Simulation summary

At the DFT (r2SCAN) level, a thin (001)-oriented layer of Sc6Ag5Sn (approx. thickness: 7 Å, orientation: {110} (parent cubic basis)) shows a work function φ of 3.7 eV.
According to DFT (r2SCAN), KNaPH in P3m1 has a Voigt–Reuss–Hill shear modulus of 9.76 GPa, an E_VRH of 25.05 GPa, a c11 of 48.23 GPa, a c12 of 19.58 GPa, a c13 of 4.18 GPa and a c33 of 31.01 GPa.
At the DFT (PBEsol) level, Sr2BiSbO6 in R3 (remark: doubtful) shows a hole effective mass (harmonic mean over directions) of 3.528 m₀.
At the DFT (r2SCAN) level, the point defect Va_Te[0] in Pb2Sn2Se3Te in Pmmm (supercell size: 32 atoms) shows a calculated HOMO-LUMO gap of 0.000 eV.
At the optB88-vdW level, Hf5TiCN5 in Pm shows a density of states N(E) averaged over approximately EF ± 0.4 eV of 0.314 states/eV per atom.
According to DFT (PBEsol), the point defect Ag_Ge (site 2 of 2) in HfGe3O8 in P2/m (1/12 substitution) has a total spin magnetic moment of the cell of 1 μ_B and a largest atomic spin magnetic moment of 0.333 μ_B.
According to SOGGA11, the point defect Cl_S (site 6 of 7) in Ag4CdGe2S7 in Cc (1/14 substitution) has a total spin magnetic moment of the cell of 1 μ_B and a largest atomic spin magnetic moment of 0.216 μ_B.
At the hybrid DFT (HSE06) level, the point defect I_Te in Sc6OsTe2 in P-62m (1/6 substitution) shows a density of states N(E) averaged over approximately EF ± 0.4 eV of 0.660 states/eV per atom.
According to HSE12s, the point defect Ti_Cr in Zr2Cr3Si in P63/mmc (1/18 substitution) (remark: doubtful: the cells may differ in a second way, such as a distortion that only some of them made, so their differences needn't come from the stated change) has a density of states N(E) averaged over approximately EF ± 0.4 eV of 0.693 states/eV per atom.
At the mBEEF level, the (110) surface plane of Cr4Fe5 in I4/mmm (thickness t = 11.8 Å) (remark: doubtful: it includes the strain energy of another functional's geometry) shows a surface energy γ of 2.9 J m⁻².
According to PET-OMat-S (machine-learned potential), Cs2UBr6 in Fm-3m has an E_f of -1.8 eV per atom.
According to DFT (LDA), PtNi12Sb3 in P4/mmm has a density of states N(E) averaged over approximately EF ± 0.4 eV of 1.169 states/eV per atom.
According to PET-OMAD-S (machine-learned potential), In4Ga4N7As in Pm has a Voigt–Reuss–Hill shear modulus of 53.67 GPa, an E_VRH of 141.0 GPa, a νH of 0.314 and an empirically predicted hardness HV of 8.104 GPa.
According to r2SCAN+SOC, the point defect Sb_Te in Ge7S2Se4Te in R3m (1/4 substitution) (remark: doubtful: it includes the strain energy of another functional's geometry) has a ΔE_sub of 0.5 eV.
According to GW (G0W0 from HSE06), Nb substituting for Mg in rock-salt MgSe in Fm-3m (1 in 16) has a calculated widest gap in the density of states around EF of 1.591 eV and a calculated HOMO-LUMO gap of 1.201 eV. As measured, undoped MgSe (zinc blende, F-43m) has a band gap of 4.05 eV (300 K).
According to r2SCAN+SOC, the (010) surface plane of CoAsS in Pmn21 (thickness t = 18.1 Å) has a work function φ of 4.6 eV.
According to optB88-vdW, CaScTaIr2 in I-4m2 (remark: doubtful: it includes the strain energy of another functional's geometry) has an E_f of -0.7 eV per atom.
At the optB86b-vdW level, Pt substituting for Cu (next to 7 Cu, 4 Ga and 1 Ge) in Cu4GaGe in Imma (12.5% Pt) (remark: doubtful: the cells may differ in a second way, such as a distortion that only some of them made, so their differences needn't come from the stated change) shows a density of states N(E) averaged over approximately EF ± 0.4 eV of 0.253 states/eV per atom.
At the DFT (r2SCAN) level, Mg2CuTeO6 in P1 shows a unit-cell parameter a of 5.014 Å, a b-axis lattice constant of 5.212 Å and a c-axis length of 5.339 Å.
At the hybrid DFT (HSE06) level, the (11-20) surface of RbCdInCl6 in P312 (13.3 Å film) shows an E_vac − E_CBM of 3.7 eV.
At the PET-OMAD-S (machine-learned potential) level, the (001) surface plane of Sn2Se3 in Pnma (thickness t = 14.3 Å) shows a surface energy γ of 0.1 J m⁻².
According to MACE-MPA-0 (machine-learned potential), MnBSi in P21/m has an atomic volume of 10 Å^3/atom.
According to DFT (PBEsol), the (10-10) surface plane of NiRhF6 in R-3 (thickness t = 4.3 Å) has a surface energy γ of 0.7 J m⁻².
At the hybrid DFT (HSE06) level, the (110) surface plane of Ag4Al in I4/m (thickness t = 9.0 Å) (remark: doubtful) shows a density of states N(E) averaged over approximately EF ± 0.2 eV of 0.269 states/eV per atom.